{"formula": "ZrC", "sg": "Fm-3m", "case": "interstitial Mg", "xc": "PBEsol on r²SCAN geometries", "remark": "not checked against measurements", "heat of solution of Mg from bulk magnesium [eV]": 7.01}
{"formula": "a-Si3N4 with NH2 and NH surface densities of 4.3 and 4.3 nm⁻²", "case": "band of the scissor of NH2 bonded to Si (4 modes per cell) at the reacting site after the step N-H* + SiMe3(NMe2) → N-SiMe3* + HNMe2, computational cell 1.2 nm² in area", "xc": "r²SCAN+rVV10", "remark": "such values missed their lab check in r2SCAN+rVV10; one small patch, and a learned potential made the glass; the product may have lower forms", "harmonic wavenumber of the lowest mode in the band [cm⁻¹]": 1531, "highest harmonic frequency in the band [cm⁻¹]": 1587, "harmonic vibrational frequency for an electric field normal to the surface [cm⁻¹]": 1556, "harmonic vibrational wavenumber for polarisation in the surface plane [cm⁻¹]": 1550}
{"formula": "amorphous Ga-Zn oxide (Ga:Zn = 1:1)", "case": "Ga atom (bonded to 5 O; 3.83 Å from the defect) at an O vacancy holding one H (charge -1; as H on metal; the missing O was bonded to 1 Ga and 3 Zn; nearest metals Zn at 1.7 Å, Ga at 1.7 Å, Zn at 1.8 Å, Zn at 2.1 Å and Zn at 3.7 Å)", "xc": "r2SCAN meta-GGA", "remark": "not checked against measurements; a learned potential made the glass; it may ionize in a larger cell; metals trap two of the electrons; without the cell's charged background, about 0.2 eV higher per unit of positive charge; with the core hole its sign may differ", "initial-state ΔBE(Ga 1s) vs. the Ga mean in the defect-free film [eV]": -0.30, "initial-state Ga 1s core-level binding energy shift relative to the same atom in the defect-free structure [eV]": 0.04}
{"formula": "ZB GaAs", "case": "Se on the As site neighboring a Ga-on-As antisite defect (Se_As–Ga_As), charge -1, atom: Se with 4 Ga at 2.51 to 2.65 Å, part of the defect", "xc": "PBEsol ΔSCF on r²SCAN geometries", "remark": "such values missed their lab check, which had only other elements; one k-point can split like atoms by about 0.3 eV", "Se 3d XPS chemical shift vs. Se on the As site (q = +1) [eV]": -0.54}
{"formula": "the reaction SiH3Cl* → SiH3* + Cl* on Si-terminated IrSi(011) (axes b < a < c) precovered with 19.1 Ir per nm²", "case": "1.57 nm² cell", "xc": "harmonic transition-state theory on optB88-vdW//rev-vdW-DF2", "remark": "the same calculation in rev-vdW-DF2 missed its lab check on clean surfaces' barriers; the path may rise further; only an estimate, as no saddle converged; may be too fast, as any rise to the separated fragments isn't counted; a reactant or product has no intact minimum; further bonds break past the saddle", "log10 of the reaction probability per gas-surface collision at 300 °C": -0.2}
{"formula": "isolated GaN(10-10) slab of 6 cation planes built from the P6_3mc wurtzite phase", "case": "unpassivated slab, 2×1 in-plane supercell, 1 Y in place of Ga per 33 Å², dopants mid-slab", "xc": "one-shot HSE06 on r²SCAN+rVV10 orbitals and geometries", "remark": "not checked against measurements", "solution energy (taking up rock-salt YN and giving off wurtzite GaN) [eV per Y]": 1.418}
{"formula": "a free-standing (101) film of 6 cation layers cut from rutile (P42/mnm) GeO2", "case": "2×1 cell, with 2 × (O replaced by NH) on each face per 46 Å² cell", "xc": "LDA on r²SCAN+rVV10 geometries", "remark": "not checked against measurements", "E_surf (mean of both faces, relative to the crystal and free NH3 and H2O at 0 K) [J m-2]": 1.71, "energy relative to bulk rutile (P42/mnm) and free NH3 and H2O at 0 K [meV per cation]": 411.2, "formation energy per NH replacing one O of the pristine slab, using NH3 and producing H2O (negative if favorable) [eV]": -0.343}
{"formula": "second intermediate in the aqueous cleavage of the Si-O bond of SiF3-OGa(OH)2(H2O) (a cluster model of a silicate of Ga) by F⁻", "case": "3 further explicit waters, etchant at 1 mol/L, associative path; at this point: adduct", "xc": "ωB97M-V/SMD//B3LYP-D4", "Wiberg bond order (WBO) of the silicon–oxygen bond to the leaving group": 0.62, "net atomic charge of the silicon centre from intrinsic atomic orbitals [e]": 2.07, "IAO charge q(O) of the leaving atom [e]": -0.85}
{"formula": "CH3O on the Al-terminated (100) surface of NiAl", "xc": "rev-vdW-DF2", "nearest surface Al distance from adsorbate O [Å]": 1.91, "adsorbate C–H bond length [Å]": 1.10, "adsorbate C–O bond length [Å]": 1.44}
{"formula": "gas-phase Ta(CH3O)5 + NH2 → Ta(CH3O)4(HCHO) + NH3 abstraction transition state", "case": "via the spin-doublet route", "xc": "ωB97X-D3(BJ)", "magnitude of the imaginary wavenumber [cm⁻¹]": 854, "length of the extra tantalum-nitrogen bond connecting the two reaction partners [Å]": 2.34, "Mayer bond order of the extra tantalum–nitrogen bond connecting the two reactant fragments": 0.41, "Σq_Hirshfeld (atoms of reactant 1) [e]": -0.12, "net spin population on the first reactant fragment": 0.39}
{"formula": "normal Si-O bond in the near-interface region of SiO2 on Si-strained Si0.75Ge0.25(001)", "case": "0.6 Å into the Si0.75Ge0.25 from interface 1, total charge 0, reaction: Si-O + NH3 → Si-NH2 + H-O", "xc": "HSE06 + transition-state theory with a kT/h prefactor", "remark": "one path at one site in one model; the bonds that change differ from those named; not checked against measurements", "common logarithm of the forward rate coefficient in s⁻¹, with zero-point correction, at 125 °C": -7.3, "common logarithm of the forward rate coefficient in s⁻¹, with zero-point correction, at 400 °C": 1.2}
{"formula": "Pd(111) + 1.0 Cl nm⁻² (terrace)", "case": "etch step *PdCl + *Cl → PdCl2(g) (the Pd is an adatom, and takes Cl from the terrace), periodic surface cell, 1.05 nm² in area", "xc": "RPBE//r²SCAN+rVV10", "remark": "not checked against measurements; a higher saddle may lie on the way; its electronic state is in doubt", "activation energy [eV]": 0.06, "reverse activation barrier relative to the adsorbed products [eV]": 0.46}
{"formula": "cubic InAs", "sg": "F-43m", "case": "biaxial tension, εxx = εyy, σzz = 0, z ⊥ (100)", "xc": "r2SCAN meta-GGA", "εzz at εxx = εyy = 22% [%]": -46.5}
{"formula": "rutile SnO2", "sg": "P42/mnm", "case": "Zn on the Sn site neighboring Nb on the Sn site (Zn_Sn–Nb_Sn), charge +1, spin 1, about C1 symmetry, nucleus: Zn with 4 O at 1.93 to 2.22 Å, part of the defect, 2.32 Å from the atom with the most spin", "xc": "DD-PBE0 on HSE06 geometries", "⁶⁷Zn quadrupolar coupling constant CQ [MHz]": 24.3, "local spin population from Voronoi analysis [electrons]": -0.003}
{"formula": "non-crystalline In–Ga–Zn oxide with [In]:[Ga]:[Zn] = 3:1:1", "case": "O atom (bonded to 2 In and 1 Ga; 3.73 Å from the defect) at an O vacancy with one H 2.8 Å away (charge -1; as H on metal; the missing O was bonded to 3 In and 1 Ga; the metals nearest to the vacant site are Ga at 1.4 Å, In at 2.0 Å, In at 2.5 Å, In at 3.6 Å and Ga at 3.9 Å)", "xc": "LAK on r²SCAN geometries", "remark": "such values missed their lab check; a learned potential made the glass; metals trap two of the electrons, and in HSE06 such forms are almost never as stable as charge +1", "¹⁷O quadrupole coupling constant (C_Q) [MHz]": 4.91}
{"formula": "amorphous In-Ga-Zn oxide (In:Ga:Zn = 4:1:1)", "case": "O atom (neighbours In at 2.09 Å (which has 4 O), In at 2.14 Å (5 O), In at 2.19 Å (5 O), In at 2.29 Å (6 O); 2.28 Å from the defect) at an O vacancy (charge +2; the missing O was bonded to 4 In; nearest metals In at 2.2 Å, In at 2.4 Å, In at 2.5 Å, In at 2.7 Å and In at 3.6 Å)", "xc": "HSE06 ΔSCF on r²SCAN geometries", "remark": "not checked against measurements; a learned potential made the glass; without the cell's charged background, about 0.2 eV higher per unit of positive charge", "EB(O 1s) − ⟨EB(O 1s, defect-free film)⟩ [eV]": 1.06}
{"formula": "CH3CH2CH3* → CH3CH2CH2* + H* on Rh(100)", "xc": "optB88-vdW//rev-vdW-DF2", "remark": "the same calculation in rev-vdW-DF2 missed its lab check", "forward barrier Ea,fwd, referenced to the adsorbed reactant [eV]": 0.55, "apparent activation energy relative to the gas-phase reactant [eV]": 0.04}
{"formula": "a-InGaZnO4 with 6.9 surface OH sites per nm²", "case": "band of the bend of OH bonded to Ga and Si (the lower in wavenumber of 2 such; one mode per cell) at the reacting site after the step O-SiH2(NHtBu)* + H2O → O-SiH2(OH)* + tBuNH2 (earlier: SiH2(NHtBu)2 binds at O-H and loses NHtBu as tBuNH2), computational cell 1.2 nm² in area", "xc": "DFT (PBEsol)", "remark": "not checked against measurements; one small patch, and a learned potential made the glass; the product may have lower forms; less sure, as it couples to atoms that were held", "IR intensity per cell with the field normal to the surface [km/mol]": 0.9}
{"formula": "Ir(CH2CHCH2)3 adsorbed on Ir(100)", "xc": "optB88-vdW//rev-vdW-DF2", "remark": "the same calculation in rev-vdW-DF2 missed its lab check on binding energies", "Gibbs free energy change on adsorption (harmonic) at 200 °C and 10 Pa [eV]": -0.44, "Gibbs free energy change on adsorption (harmonic) at 300 °C and 10 Pa [eV]": -0.16, "Gibbs free energy change on adsorption (harmonic) at 400 °C and 10 Pa [eV]": 0.13}
{"formula": "atomic Cl on mixed-terminated (Ni/Si) NiSi(111) precovered with 1.7 CH2CHCH2 species per nm²", "case": "slab area 1.16 × 10⁻¹⁴ cm² per cell", "xc": "rev-vdW-DF2", "total net Bader charge summed over the adsorbate atoms [e]": -0.75, "adsorbate-induced work function change [eV]": 0.19, "highest-frequency harmonic mode of the adsorbate [cm⁻¹]": 304}
{"formula": "4H-SiC", "sg": "P63mc", "case": "B on C's site next to Ge on Si's site, 4H polytype, charge +1, spin 1, on the hexagonal site of Si and the quasi-cubic site of C, about C1 symmetry, nucleus: Ge with 3 C at 1.94 to 1.96 Å and 1 B at 2.04 Å, part of the defect, 2.04 Å from the atom with the most spin", "xc": "HSE06 hybrid DFT", "remark": "the ground state is unsure; the sign means little, as η is near 1", "CQ(⁷³Ge) [MHz]": 16.1, "η_EFG": 0.99}
{"formula": "(V_O + H) near the interface of amorphous SiO2 with overlying orthorhombic Hf0.5Zr0.5O2(100)", "case": "1.9 Å from interface 1 on the amorphous SiO2 side", "xc": "HISS", "remark": "one site in one model; the passivant doesn't stay bonded at the defect; the same calculation in HSE06 missed its lab check", "E(+1/-1) − Ev, orthorhombic Hf0.5Zr0.5O2 [eV]": 4.81}
{"formula": "non-crystalline In–Ga–Zn oxide with [In]:[Ga]:[Zn] = 1:1:4", "case": "O atom (bonded to 4 Zn; 3.91 Å from the defect) at interstitial H (charge -1; as a hydroxyl; nearest metals Ga at 2.5 Å, Zn at 2.6 Å, Zn at 2.6 Å, Zn at 2.9 Å and Ga at 2.9 Å)", "xc": "r2SCAN meta-GGA", "remark": "not checked against measurements; a learned potential made the glass; it may ionize in a larger cell; metals trap two of the electrons, and in HSE06 such forms are almost never as stable as charge +1; without the cell's charged background, about 0.2 eV higher per unit of positive charge; with the core hole its sign may differ", "initial-state ΔBE(O 1s) vs. the O mean in the defect-free film [eV]": -0.38, "initial-state O 1s core-level binding energy shift relative to the same atom in the defect-free structure [eV]": -0.16}
{"formula": "missing oxygen atom near the interface of o-HfO2(100) on a-Al2O3", "case": "interface 2, 2.8 Å deep in orthorhombic HfO2, Hf coordination 4", "xc": "HSE06 hybrid DFT", "remark": "one site in one model; this method missed its lab check", "isotropic Hf-177 hyperfine coupling constant of the atom with the largest spin density, charge state -1 [MHz]": -20.8}
{"formula": "C diffusion along the coincidence interface of Ir(111) with N-terminated WC-type TaN(0001)", "case": "matched at 16:13 surface cells, rotated by 13.9°, TaN strained by 2.7% and 2.7%", "xc": "DFT (PBEsol)", "remark": "the same calculation in r2SCAN missed its lab check; an idealized interface", "E(substitutional C) − E(most stable C state there) [eV]": 0.00, "excess energy of C on an interstitial site over the most favorable C configuration there [eV]": 0.26}
{"formula": "non-crystalline In–Ga–Zn oxide with [In]:[Ga]:[Zn] = 5:1:6", "case": "random O atom, pristine structure", "xc": "LAK with a full core hole on r²SCAN geometries", "remark": "such values missed their lab check; a learned potential made the glass", "E_centroid (O K-edge XAS, 528–548 eV, 1 eV broadening, calibrated to expt. ZnO peak, avg. of 56 sites) [eV]": 538.37, "min E_centroid across 56 sites for O K-edge XAS (528–548 eV, 1 eV broadening, calibrated on the measured ZnO peak) [eV]": 537.90, "O K-edge absorption centroid (528–548 eV, 1 eV broadening, calibrated to the measured ZnO peak, maximum over 56 sites) [eV]": 538.79, "1σ of the O K-edge XANES centroid (N = 56 sites) [eV]": 0.22, "mean O K-edge absorption centroid energy of the 3 O atoms bonded to 2 In and 1 Zn (window 528–548 eV, broadening 1 eV, energy scale calibrated to the measured peak of ZnO) [eV]": 538.37, "mean O K-edge absorption centroid energy of the 11 O atoms bonded to 2 In and 2 Zn (window 528–548 eV, broadening 1 eV, energy scale calibrated to the measured peak of ZnO) [eV]": 538.28}
{"formula": "2H-AlN", "case": "Li on the Al site neighboring C on the N site (Li_Al–C_N), charge -2, spin 1/2, about C3v symmetry, nucleus: Al with 4 N at 1.83 to 1.91 Å, 4.88 Å from the atom with the most spin, mean of 3 alike", "xc": "PBEsol on HSE06 geometries", "remark": "the isotropic part lacks core polarization", "isotropic hyperfine parameter a for ²⁷Al [MHz]": 3.65, "²⁷Al dipolar hyperfine coupling b (A∥ = a_iso + 2b) [MHz]": 0.57}
{"formula": "Pt atom dissolved interstitially in amorphous W4N", "case": "geometry-optimized from the largest cavities, site average", "xc": "r2SCAN meta-GGA", "remark": "this method missed its lab check; a learned potential made the glass; some hops end in hardly any well; other atoms move most in some hops; the glass settled further at some sites; single hops understate the barrier to diffusion", "lowest single-hop migration barrier [eV]": 2.21, "E_sol(TS) of the lowest-barrier hop, ref. bulk Pt [eV]": 1.49}
{"formula": "amorphous In-Ga-Zn oxide (In:Ga:Zn = 1:2:1)", "case": "Ga atom (bonded to 5 O; 3.86 Å from the defect) at an O vacancy (charge +2; the missing O was bonded to 1 In and 2 Zn; nearest metals Zn at 2.0 Å, In at 2.0 Å, Zn at 2.1 Å, Ga at 3.5 Å and In at 3.7 Å)", "xc": "r2SCAN meta-GGA", "remark": "not checked against measurements; a learned potential made the glass; includes a lasting rearrangement of the glass; without the cell's charged background, about 0.2 eV higher per unit of positive charge; with the core hole its sign may differ", "initial-state ΔBE(Ga 1s) vs. the Ga mean in the defect-free film [eV]": -0.06, "initial-state Ga 1s core-level binding energy shift relative to the same atom in the defect-free structure [eV]": 0.32}
{"formula": "wurtzite GaN", "sg": "P63mc", "case": "P on the N site neighboring Li on the Ga site (P_N–Li_Ga), charge +1, spin 1/2, about C1 symmetry, nucleus: Ga with 3 N at 1.88 to 1.90 Å, 2.94 Å from the atom with the most spin", "xc": "r²SCAN on HSE06 geometries", "remark": "this charge is never the stable one", "⁶⁹Ga quadrupolar coupling constant CQ [MHz]": 89.7, "local spin population from Voronoi analysis [electrons]": 0.032}
{"formula": "amorphous Ti54Si36C10 (a-Ti54Si36C10)", "case": "generated by melt quenching", "xc": "r²SCAN on PBEsol geometries", "remark": "some light atoms bonded to each other; a learned potential made the glass", "DOS(EF) [states/(eV atom)]": 0.61}
{"formula": "TiAlN2", "sg": "I41/amd", "case": "interstitial Ta, an ordered alloy", "xc": "PBEsol on r²SCAN geometries", "remark": "not checked against measurements; it pushes an atom of Al off its site", "heat of solution of Ta from bulk tantalum [eV]": 8.35}